Calculated properties

YPt2Sn, (10-10)-oriented film, about 12 Å thick, with Pd for the outermost Pt
functional: DFT-HSE06
average DOS within approximately ±0.2 eV of the Fermi level: 0.275 states/eV per atom